At the r²SCAN level, Fe4B3 (C2/c) shows a modulus of rigidity of 145 GPa, a Young's modulus of 354 GPa, a transverse contraction ratio of 0.22, a density of 7.02 g cm⁻³, an incompressibility K of 209 GPa and a universal anisotropy index A^U of 0.16.